Simulation summary

SrYCuS3 [Cmcm] by PET-OMAD-S (machine-learned potential) -> shear modulus (Hill average) 31.73 GPa, Young's modulus (Hill average) 80.63 GPa, Poisson's ratio (Hill average) 0.271, longitudinal speed of sound in a polycrystal 4.762 km/s, transverse speed of sound in a polycrystal 2.671 km/s, elastic Debye temperature 321.1 K
AlGaSSe2 [R3m] by PET-OMat-S+D3(BJ) (machine-learned potential) -> shear modulus (Hill average) 23.75 GPa, Young's modulus (Hill average) 59.92 GPa, elastic constant C11 115.9 GPa, elastic constant C12 34.81 GPa, elastic constant C13 9.05 GPa, elastic constant C33 63.92 GPa
L21 MnRh2Sb by HSE (remark: doubtful: the cell is unstable against strain in DFT) -> shear modulus (Hill average) 82.55 GPa, Young's modulus (Hill average) 214.3 GPa, elastic constant C11 264.7 GPa, elastic constant C12 132.7 GPa, elastic constant C44 95.88 GPa, Poisson's ratio (Hill average) 0.298
CoNiCuGa2 [P3m1] by PET-OMat-S (machine-learned potential) -> shear modulus (Hill average) 50.48 GPa, Young's modulus (Hill average) 134.1 GPa, elastic constant C11 208.6 GPa, elastic constant C12 106.3 GPa, elastic constant C13 73.67 GPa, elastic constant C33 247.3 GPa
Li2MgCl4 [Cmmm] by GGA-PBEsol -> shear modulus (Hill average) 16.61 GPa, Young's modulus (Hill average) 40.99 GPa, Poisson's ratio (Hill average) 0.234, longitudinal speed of sound in a polycrystal 4.624 km/s, transverse speed of sound in a polycrystal 2.724 km/s, elastic Debye temperature 336.4 K
BaCuIn3 [Pm-3m] by SevenNet-0 (machine-learned potential) -> shear modulus (Hill average) 10.02 GPa, Young's modulus (Hill average) 27.72 GPa, elastic constant C11 57.93 GPa, elastic constant C12 30.22 GPa, elastic constant C44 8.05 GPa, Poisson's ratio (Hill average) 0.383
Zr2Ir3In2 [R-3m] by PET-OMat-S (machine-learned potential) -> shear modulus (Hill average) 47.00 GPa, Young's modulus (Hill average) 126.8 GPa, elastic constant C11 226.3 GPa, elastic constant C12 107.1 GPa, elastic constant C13 98.17 GPa, elastic constant C33 203.2 GPa
ordered Cd0.8Zn0.2S0.6Se0.4 [R3m] by Stillinger-Weber (force field) -> shear modulus (Hill average) 37.93 GPa, Young's modulus (Hill average) 94.63 GPa, elastic constant C11 116.5 GPa, elastic constant C12 37.10 GPa, elastic constant C13 33.68 GPa, elastic constant C33 120.0 GPa